First-principles data

According to LAK on r2SCAN geometries, an O atom (bonded to 2 In and 2 Ga; 2.85 Å from the defect) at an O vacancy holding one H (charge +1; as H on metal; the missing O was bonded to 2 In and 1 Zn; nearest metals In at 2.1 Å, In at 2.1 Å, Zn at 2.7 Å, Zn at 3.6 Å and Zn at 3.6 Å) in low-density a-InGaZnO4 (ρ = 5.53 g/cm³) (remark: such values missed their lab check; a learned potential made the glass; the sign means little, as η is near 1) has a ¹⁷O NMR quadrupolar coupling parameter C_Q of 2.43 MHz.